Computed values

Compound	Space group	Theory	Hill shear modulus [GPa]	Young's modulus E in the Hill approximation [GPa]	C11 [GPa]	C12 [GPa]	C13 [GPa]	C33 [GPa]
Al2CS	R3m, No. 160	PET-OMAD-S (machine-learned potential)	61.37	152.5	218.7	65.45	38.08	177.7